With LDA, we obtain for Ti3Co3Ge2Si (P3, #143) a D(E) averaged from about 0.4 eV below to about 0.4 eV above E_F of 0.768 states/eV per atom.